At the DFT (r2SCAN) level, CdVO3Cl [Pnma, No. 62] (300 K) shows a lattice thermal conductivity κL in the a direction of 0.81 W/m·K, a b-axis lattice thermal conductivity of 3.5 W/m·K and a c-axis lattice thermal conductivity of 1.4 W/m·K.
According to DFT (r2SCAN), Ca2Mg(BO3)2 [C2/m, No. 12] (300 K) has a κ_lat of 3.9 W/m·K, a lattice contribution to thermal conductivity in the isotopically pure limit of 4.0 W/m·K, a polycrystalline lattice thermal conductivity (100 nm grain size) of 3.3 W/m·K, a thermal diffusivity α (lattice only) of 1.5 mm²/s, a ρc_v of 2.66 MJ/(m³ K) and an anharmonic phonon line width in % of frequency (heat-capacity-weighted average) of 3.4.
At the DFT (r2SCAN) level, SrScO(BO3) [Pnma, No. 62] (300 K) shows a lattice thermal conductivity κL in the a direction of 4.0 W/m·K, a b-axis lattice thermal conductivity of 8.1 W/m·K and a c-axis lattice thermal conductivity of 4.0 W/m·K.
At the r²SCAN+U level, CoPtF6 [R-3] (at 300 K) shows a lattice thermal conductivity κL in the a direction of 8.2 W/m·K, a b-axis lattice thermal conductivity of 8.2 W/m·K and a c-axis lattice thermal conductivity of 11 W/m·K.
According to DFT (r2SCAN), BaSr11Al4O16F4 [P422, No. 89] (300 K) has a κ_lat of 1.6 W/m·K, a lattice contribution to thermal conductivity in the isotopically pure limit of 1.6 W/m·K, a polycrystalline lattice thermal conductivity (100 nm grain size) of 1.5 W/m·K, a thermal diffusivity α (lattice only) of 0.67 mm²/s, a ρc_v of 2.37 MJ/(m³ K) and an anharmonic phonon line width in % of frequency (heat-capacity-weighted average) of 4.9.
At the r²SCAN+U level, SrNi2O4 [P21/m] (at 600 K) shows a lattice thermal conductivity κL in the a direction of 4.0 W/m·K, a b-axis lattice thermal conductivity of 1.8 W/m·K and a c-axis lattice thermal conductivity of 2.7 W/m·K.
At the DFT (r2SCAN) level, LuBi2O4I [P4/mmm, No. 123] (300 K) shows a lattice thermal conductivity κL in the a direction of 6.5 W/m·K, a b-axis lattice thermal conductivity of 6.5 W/m·K and a c-axis lattice thermal conductivity of 1.3 W/m·K.
According to DFT (r2SCAN), LiBiPd2O4 [P4/nmm, No. 129] (600 K) has a lattice thermal conductivity κL in the a direction of 7.2 W/m·K, a b-axis lattice thermal conductivity of 7.2 W/m·K and a c-axis lattice thermal conductivity of 3.2 W/m·K.
According to DFT (r2SCAN), K2ZnGe2O6 [C2221, No. 20] (300 K) has a lattice thermal conductivity κL in the a direction of 0.82 W/m·K, a b-axis lattice thermal conductivity of 0.85 W/m·K and a c-axis lattice thermal conductivity of 1.2 W/m·K.
At the DFT (r2SCAN) level, BiIn2IrO8 [Cmmm, No. 65] (300 K) shows a lattice thermal conductivity κL in the a direction of 16 W/m·K, a b-axis lattice thermal conductivity of 10 W/m·K and a c-axis lattice thermal conductivity of 20 W/m·K.
According to r²SCAN+U, beta-BaV2(P2O7)2 (300 K) has a lattice thermal conductivity κL in the a direction of 3.2 W/m·K, a b-axis lattice thermal conductivity of 3.1 W/m·K and a c-axis lattice thermal conductivity of 3.4 W/m·K.
At the DFT (r2SCAN) level, La2ScRhO6 [P21/c] (at 300 K) shows a lattice thermal conductivity κL in the a direction of 5.0 W/m·K, a b-axis lattice thermal conductivity of 4.5 W/m·K and a c-axis lattice thermal conductivity of 5.0 W/m·K.